Computed values

Nb$_{2}$CN (space group P4/mmm), shear strain of +3% between the [001] and [110] directions by r2SCAN → calculated band gap 0.00 eV
LiAg$_{2}$Al (space group Fm-3m), at the lattice parameters of LiAg$_{2}$In by PBEsol+SOC → calculated band gap 0.00 eV